First-principles data

| Formula | Symmetry | Case | Theory | Minimum eigenvalue of the acoustic tensor at 19.2% shear strain [GPa] |
|---|---|---|---|---|
| VSi2 | P6222 | C40 structure, in shear on (0001) along [-12-10], other stresses relaxed | DFT (r2SCAN) | 40.6 |